{"formula": "HfZrNiGeSi", "sg": "Cm", "xc": "BEEF-vdW", "remark": "doubtful: it includes the strain energy of another functional's geometry", "energy of mixing from Hf2NiGeSi and Zr2NiGeSi in the C2/m structure [meV/atom]": 0.525}